Computed values

According to PET-OMat-S (machine-learned potential), monoclinic MnCo2Ni4 (No. 8) has a volume of 10.8 Å^3/atom. According to optB88-vdW, orthorhombic RuFeIr4 (No. 47) has a DOS near E_F (about ±0.4 eV) of 1.044 states/eV per atom, a spin polarization near the Fermi level of -1.18 % and a maximum local spin moment of 2.322 μ_B. According to LDA, the (1 0 0) face of monoclinic Ba4Sr2Ca3 (No. 12) (film thickness 9.4 Å) has a computed energy band gap of 0.00 eV. According to WC, Fe2PtPdSi2 (P4mm) has a DOS near E_F (about ±0.4 eV) of 0.674 states/eV per atom, a spin polarization near the Fermi level of -65.91 % and a maximum local spin moment of 1.836 μ_B. At the r2SCAN+D4 level, the (10-10) face of hexagonal MgIn2P2 (No. 194) (film thickness 13.6 Å) shows a work function Φ of 5.07 eV. At the HSE06 level, the (1 1 0) face of tetragonal Rh4Co (No. 87) (film thickness 12.5 Å) (remark: doubtful) shows a work function Φ of 4.30 eV. According to HSE06, the (0 0 1) face of tetragonal K2HgSnSe4 (No. 121) (film thickness 10.4 Å) has an E_vac − E_CBM of 5.28 eV. At the PET-OMAD-S (machine-learned potential) level, monoclinic YSc2Hf3C3N3 (No. 8) shows a transverse wave speed c_T in a polycrystalline solid of 4.152 km/s and a Debye characteristic temperature from elastic data of 590.6 K. At the MS-PBEl level, a neutral Pt vacancy (site 2 of 5) in Mg3WPt12 (P4/mmm) (32-atom cell, from the pure elements) (remark: doubtful: it includes the strain energy of another functional's geometry) shows an E_f of 2.02 eV. At the r2SCAN+rVV10 level, a freestanding sheet of monoclinic Ta2WS5Se (No. 8) (2L) shows a cleaving energy of 0.40 J/m2. At the r2SCAN+rVV10 level, Cl substituting for O (site 1 of 5) in ScAlTiO5 (Cmc21) (1 in 30) shows a computed largest eigenvalue gap in the neighborhood of the Fermi level of 3.497 eV and a computed gap between the highest occupied and lowest unoccupied levels of 0.268 eV. At the PET-MAD-S 1.6 (machine-learned potential) level, La2GaAl5 (Amm2) shows a volume of 22.3 Å^3/atom. At the r2SCAN+SOC level, the (1 0 0) face of orthorhombic HfZrZn4 (No. 71) (film thickness 8.5 Å) shows a surface energy σ of 1.87 J/m2. According to vdW-DF2, cadmium at the zinc position in LiNbO3-type zinc metagermanate (No. 161) (1-in-8 replacement) has a computed largest eigenvalue gap in the neighborhood of the Fermi level of 0.635 eV and a computed gap between the highest occupied and lowest unoccupied levels of 0.635 eV. According to BEEF-vdW, orthorhombic ScGaAl (No. 62) has a computed energy band gap of 0.00 eV. According to rVV10, a neutral vacancy on the selenium sublattice (site 5 of 6) in monoclinic PdZrMoSe6 (No. 8) (27-atom supercell) has a DOS near E_F (about ±0.4 eV) of 0.381 states/eV per atom. At the HSE06 level, the (10-10) face of trigonal CaSn2Te3 (No. 164) (film thickness 15.4 Å) shows an average nearest-neighbour interatomic distance of 3.016 angstrom, a slab thickness d between the centres of the outermost atoms of 14.46 angstrom and a shortest interatomic distance d_min of 2.820 angstrom. According to PBEsol, a film with its surfaces parallel to the (110) planes of Sc5GeS4 (roughly 12 Å in thickness, a {210} face of the cubic parent, outermost scandium substituted with indium) has a DOS near E_F (about ±0.2 eV) of 0.239 states/eV per atom. At the HSE06 level, a film with its surfaces parallel to the (10-10) planes of Mn2AlO6 (with a thickness of about 8 Å, orientation given in the ordered crystal's own axes) (remark: doubtful) shows a computed energy band gap of 0.68 eV. At the r2SCAN+SOC level, hexagonal Ca3Sn (No. 194) shows a DOS near E_F (about ±0.2 eV) of 0.306 states/eV per atom. According to HSE06, the (010) surface of CdSnO3 (P21/m) (8.1 Å film) has an E_vac − E_CBM of 4.42 eV. According to LDA, zirconium at the scandium position in cubic YScAl4 (No. 216) (1-in-8 replacement) (remark: doubtful: it includes the strain energy of another functional's geometry) has an energy of substitution of -0.09 eV. At the HSE06 level, monoclinic BaCa4Te2Se3 (No. 8) shows a density of 4.256 g/cm^3, an average nearest-neighbour interatomic distance of 3.043 angstrom, a unit-cell parameter a of 14.68 angstrom, a unit-cell parameter b of 4.408 angstrom, a cell length c of 10.92 angstrom and a β (conventional cell) of 119.3 degrees. At the PET-MAD-S 1.6 (machine-learned potential) level, the (1 0 1) face of tetragonal silver mercury iodide (No. 121) (film thickness 22.6 Å) shows a surface energy σ of 0.11 J/m2.